Calculated properties

Formula	Symmetry	Case	Functional	Remark	Result
BN	P63/mmc, No. 194	(10-10) surface, layered hexagonal structure, 17.3 Å slab, relaxed in the 1×1 cell, cut between atomic planes 1.44 Å apart, with B and N outermost on both sides, for the B atom 0.17 Å below the outermost atom	r²SCAN+rVV10	-	outward relaxation relative to the bulk-terminated position -0.46 Å; in-plane shift Δr∥ from the bulk lattice site 0.92 Å; partial charge from Bader analysis 2.27 e; minimum B-N distance 1.452 Å
the reaction CH3CH2O* → CH3CHO* + H* on Cu(111)	-	-	harmonic transition-state theory on rev-vdW-DF2	this method missed its lab check on barriers	log10 k_fwd (s⁻¹) at 200 °C 2.8; log10 k_fwd (s⁻¹) at 300 °C 4.7; log10 k_fwd (s⁻¹) at 400 °C 6.1; log10 of the reverse rate coefficient in s⁻¹ per surface site at 300 °C, for unit coverages of the reacting species 7.9
individual Au atom on the (111) surface of Ir	-	-	transition-state theory on r²SCAN+rVV10	this method missed its lab check on barriers	jump rate per path along the easiest diffusion direction at 25 °C 1.5e+09 s⁻¹; jump rate per path along the easiest diffusion direction at 100 °C 5.9e+09 s⁻¹; jump rate per path along the easiest diffusion direction at 250 °C 2.7e+10 s⁻¹
alpha-quartz SiO2	P3221	Al on Si's site next to N on O's site, charge 0, spin 1, about C1 symmetry	PBEsol on HSE06 geometries	-	sum of Al atomic spin populations 0.00 electrons; sum of N atomic spin populations 1.66 electrons; sum of O atomic spin populations 0.33 electrons; sum of Si atomic spin populations 0.02 electrons
Ru(0001) with one hcp-bound O atom per four top-layer Ru atoms (2×2 periodicity)	-	C atom (bonded to H, 2 C and Ru; C-C 1.41 Å, C-Ru 2.25 Å; one of 6 alike) of intact adsorbed (benzene)(1,3-cyclohexadiene)ruthenium, adsorption density 0.99 nm⁻²	RPBE ΔSCF on r²SCAN+rVV10 geometries	not checked against measurements	core-level C 1s binding-energy shift (relative to C bonded to H, 2 C and Ru in gaseous Ru(C6H6)(chd), 1.41, 1.42 and 2.24 Å from its heavy neighbours, after adding the adsorbate-free surface's work function) -0.17 eV
reaction Co(Me-amd)2* → Co(CH3NC(CH3)NCH2)(Me-amd)* + H* on Co/Si-terminated CoSi(100) precovered with 6.4 Cl per nm²	-	1.56 nm² cell, Me-amd: N,N'-dimethylacetamidinate	harmonic transition-state theory on r²SCAN+rVV10//rev-vdW-DF2	the same calculation in rev-vdW-DF2 missed its lab check on clean surfaces' barriers; the energy of spin polarization is rev-vdW-DF2's; the slab's lower magnetic state isn't used; may be too fast, as any rise to the separated fragments isn't counted; may be bound too weakly, as this method favours another spin	log10 k_fwd (s⁻¹) at 200 °C 2.9; log10 k_fwd (s⁻¹) at 300 °C 4.8; log10 k_fwd (s⁻¹) at 400 °C 6.1; log10 of the probability of reaction per impinging gas molecule at 300 °C, provided the layer does not block it 0.0
C2H4* → CH2CH* + H* on Al/Ni-terminated NiAl(110)	-	-	harmonic transition-state theory on optB88-vdW//rev-vdW-DF2	the same calculation in rev-vdW-DF2 missed its lab check on barriers	log10 k_fwd (s⁻¹) at 200 °C 3.2; log10 k_fwd (s⁻¹) at 300 °C 4.8; log10 k_fwd (s⁻¹) at 400 °C 5.9; log10 of the reverse rate coefficient in s⁻¹ per surface site at 300 °C, for unit coverages of the reacting species 6.5; log10 of the reaction probability per gas-surface collision at 300 °C -7.8
wurtzite GaN with Zn on 25% of the cation sites and Ti on 25% of the cation sites	-	stress-free, one quasi-random Ga24Zn12Ti12N48 cell, uniform polarization reversal through the layered hexagonal structure	HSE06 on r²SCAN+rVV10 geometries	-	theoretical bandgap (at the transition state) 1.89 eV
InP(100)-(2×2), ending in P dimers with one H each	-	etch step *PH + HI(g) → I (on 1 P) + *PH-H (HI splitting its H-I bond), 1.39 nm² cell	r²SCAN+rVV10	not checked against measurements; other bonds change too	overall reaction energy of the same dissociative step from non-interacting reactants to the most stable final state found (which may not be bonded as written) -1.34 eV
AlCpCl2 adsorbed on Al/Sc-terminated Al3Sc(111)	-	-	optB88-vdW//rev-vdW-DF2	the same calculation in rev-vdW-DF2 missed its lab check on binding energies; some starts fell apart, so it may be short-lived	adsorption free energy in the harmonic approximation at 200 °C and 10 Pa -0.76 eV; adsorption free energy in the harmonic approximation at 300 °C and 10 Pa -0.49 eV; adsorption free energy in the harmonic approximation at 400 °C and 10 Pa -0.24 eV
amorphous In-Ga-Zn oxide (In:Ga:Zn = 3:1:1)	-	O atom (of a hydroxyl; neighbours Zn at 1.97 Å (which has 4 O), Ga at 2.07 Å (5 O), Ga at 2.11 Å (5 O); H at 0.978 Å; 0.98 Å from the defect) at an O vacancy holding two H (charge +2; as one H on metal and a hydroxyl; the missing O was bonded to 1 In and 3 Zn; nearest metals In at 2.0 Å, Zn at 2.1 Å, Zn at 2.3 Å, Zn at 2.8 Å and Zn at 3.1 Å)	LAK ΔSCF on r²SCAN geometries	a learned potential made the glass; without the cell's charged background, about 0.2 eV higher per unit of positive charge	O 1s core-level shift (CLS) from the mean O binding energy in the pristine film 1.88 eV
single Ge atom adsorbed on Si(111) with a monolayer of H (one atop each top-layer Si atom)	-	-	transition-state theory on rev-vdW-DF2	the same calculation in r2SCAN+rVV10 missed its lab check on barriers; it has partly or wholly broken a bond of the surface; the prefactor is assumed, and may be tenfold off	jump rate per path along the easiest diffusion direction at 25 °C 8.1e-05 s⁻¹; jump rate per path along the easiest diffusion direction at 100 °C 0.25 s⁻¹; jump rate per path along the easiest diffusion direction at 250 °C 2600 s⁻¹; jump rate per path along the easiest diffusion direction at 400 °C 470000 s⁻¹
HF-induced splitting of In(OH)2(H2O)-OIn(OH)2(H2O) (In2O3 model cluster) at its In–O bond under aqueous conditions	-	plus 3 explicit H2O, etchant conc. 1 M, route beginning with attachment of the incoming group to the metal	ωB97M-V/SMD//B3LYP-D4	this method missed its lab check; includes the metal's uptake of water; the metal may hold too few waters; forms with a further bridge, which can be much lower, were left out	electronic energy of the pre-reaction complex with respect to the separated reactants -136.5 kJ/mol; electronic energy of the first transition state (In-F bond formation) relative to the separated reactants -105.4 kJ/mol; reaction intermediate electronic energy (bond not yet cleaved, incoming non-water group coordinated to the metal, zero at infinitely separated reactants) -150.7 kJ/mol; electronic energy of the second transition state (In–O bond breaking) with respect to the isolated reactants -97.9 kJ/mol; ΔEel(separated reactants → product complex) -105.2 kJ/mol
InGaZnO4 in the R3m structure with 11.1% Sb occupancy of the Zn positions (dopant density 1.4×10²¹ cm⁻³)	-	crystalline, separate Ga and Zn layers, periodic dopants (q = 0), undoped r2SCAN cell, w/o SOC	r2SCAN	not checked against measurements	conduction band edge shift ΔEc on doping (lowest split level) -0.971 eV; spectral weight of the lowest level formed by splitting of the conduction band edge Ec 46 %; doping-induced shift of the second-lowest level of the split conduction band edge 0.580 eV; fraction of conduction-band-edge spectral weight in the second lowest of the split levels 52 %
Sc2RuIn	P4/mmm, No. 123	(100) single crystal, in-plane transport perpendicular to [010], fully diffuse surface scattering (p = 0)	r²SCAN + a Boltzmann size-effect model	not checked against measurements; its bulk resistivity comes from a calculation that missed its lab check	ρ_film (5 nm, 295 K) 14.0 μΩ·cm; ρ_film (10 nm, 295 K) 11.5 μΩ·cm; ρ_film (20 nm, 295 K) 10.2 μΩ·cm
H–I bond cleavage in adsorbed HI, leaving H* and I*, on NiSi2(111) with Si termination	-	-	optB88-vdW//rev-vdW-DF2	not checked against measurements	reaction energy with each species adsorbed separately -1.43 eV